Task: estimate the vdW-DF-cx result for a freestanding sheet of monoclinic MgWO<sub>4</sub> (C2/c) (1 layer).
Answer: mean electron effective mass 3.01 m_e

Q: What does r²SCAN+rVV10 give for monoclinic ordered PtS<sub>0.5</sub>SeTe<sub>0.5</sub> (P2<sub>1</sub>)?
A: The mean electron effective mass is 0.62 m_e.

Task: estimate the DFT-r2SCAN result for monoclinic ordered Sn<sub>1.5</sub>Si<sub>0.5</sub>GeN<sub>4</sub> (Cm).
Answer: mean electron effective mass 0.17 m_e

Task: estimate the HSEsol result for a freestanding sheet of rhombohedral TiSnPtS<sub>6</sub> (R3) (1 layer).
Answer: mean electron effective mass 0.93 m_e

Q: What does r²SCAN+rVV10 give for a freestanding sheet of rhombohedral CaMgP<sub>2</sub>Se<sub>6</sub> (R3) (3 layers)?
A: The mean electron effective mass is 0.46 m_e.

Q: What does DFT-PBEsol give for a freestanding sheet of hexagonal BiTeCl (P6<sub>3</sub>mc) (1 layer)?
A: The mean electron effective mass is 0.14 m_e.

Task: estimate the r²SCAN+D3(BJ)-ATM result for monoclinic ZrBrCl (P2<sub>1</sub>/m) (remark: doubtful).
Answer: mean electron effective mass 0.67 m_e

Q: What does DFT-r2SCAN give for orthorhombic CsAu<sub>2</sub>P (Cmcm) (remark: doubtful)?
A: The mean electron effective mass is 0.23 m_e.

Q: What does DFT-HSE06 give for AlB2P2As (C2)?
A: The mean electron effective mass is 0.30 m_e.

Q: What does DFT-HSE06 give for a freestanding sheet of monoclinic LiCrBr<sub>4</sub> (P2/m) (2 layers)?
A: The mean electron effective mass is 0.97 m_e.

Task: estimate the mBEEF result for monoclinic Sr<sub>2</sub>CdTeO<sub>6</sub> (C2/m).
Answer: mean electron effective mass 0.39 m_e

Q: What does DFT-r2SCAN give for orthorhombic Ba<sub>2</sub>CdSb<sub>2</sub> (Cmc2<sub>1</sub>)?
A: The mean electron effective mass is 0.20 m_e.

Task: estimate the PBEsol+D3 result for Cs2SrSn2Se4 (C2/m).
Answer: mean electron effective mass 0.33 m_e

Task: estimate the DFT-r2SCAN result for GeS2 (P21/c).
Answer: mean electron effective mass 0.75 m_e

Q: What does DFT-r2SCAN give for Al3Ga3PAs2Sb3 (Cm)?
A: The mean electron effective mass is 0.09 m_e.

Task: estimate the DFT-r2SCAN result for monoclinic ordered LiMg<sub>0.5</sub>Cd<sub>1.5</sub>ScTe<sub>4</sub> (C2).
Answer: mean electron effective mass 0.51 m_e

Task: estimate the DFT-PBEsol result for BaAlGa3O7 (P63).
Answer: mean electron effective mass 0.33 m_e

Q: What does LAK give for trigonal LiGeBiTe<sub>3</sub> (P3m1) (remark: doubtful)?
A: The mean electron effective mass is 0.26 m_e.

Task: estimate the DFT-PBEsol result for monoclinic NaLiZnO<sub>2</sub> (C2/m).
Answer: mean electron effective mass 0.35 m_e

Q: What does TASK give for monoclinic CaMg<sub>2</sub>Hg<sub>3</sub>O<sub>6</sub> (C2/m)?
A: The mean electron effective mass is 0.58 m_e.

Task: estimate the MS0 result for trigonal Pb<sub>2</sub>SnSeTe<sub>2</sub> (P3m1) (remark: doubtful).
Answer: mean electron effective mass 0.12 m_e

Task: estimate the DFT-r2SCAN result for triclinic ordered Zn<sub>0.4</sub>Cd<sub>0.6</sub>S<sub>0.2</sub>Te<sub>0.8</sub> (P1).
Answer: mean electron effective mass 0.11 m_e

Task: estimate the rVV10 result for rhombohedral Li<sub>2</sub>HfCl<sub>6</sub> (R-3) (remark: doubtful).
Answer: mean electron effective mass 3.07 m_e

Q: What does LDA+U give for rhombohedral Ta<sub>2</sub>Cr<sub>2</sub>O<sub>11</sub> (R-3m)?
A: The mean electron effective mass is 0.87 m_e.

Q: What does rVV10 give for a freestanding sheet of monoclinic CoAsO<sub>4</sub> (C2/m) (2 layers)?
A: The mean electron effective mass is 0.84 m_e.

Task: estimate the DFT (LDA) result for tetragonal ordered GaP<sub>0.8</sub>Sb<sub>0.2</sub> (I-4).
Answer: mean electron effective mass 0.07 m_e

Task: estimate the DFT-r2SCAN result for tetragonal CsSrSb (P4/nmm).
Answer: mean electron effective mass 0.25 m_e

Q: What does DFT-PBEsol give for rhombohedral Fr<sub>3</sub>K<sub>2</sub>AgSb<sub>2</sub> (R-3m)?
A: The mean electron effective mass is 0.13 m_e.

Task: estimate the DFT-r2SCAN result for monoclinic MgCu<sub>2</sub>SiTe<sub>3</sub>S (Pc).
Answer: mean electron effective mass 0.43 m_e

Q: What does DFT-r2SCAN give for hexagonal FrLuS<sub>2</sub> (P6<sub>3</sub>/mmc)?
A: The mean electron effective mass is 0.44 m_e.

Task: estimate the SCAN+rVV10 result for orthorhombic Pb<sub>2</sub>CdS<sub>3</sub> (Imm2).
Answer: mean electron effective mass 0.24 m_e

Q: What does optPBE-vdW give for a freestanding sheet of hexagonal NiO<sub>2</sub> (P6<sub>3</sub>mc) (4 layers)?
A: The mean electron effective mass is 0.84 m_e.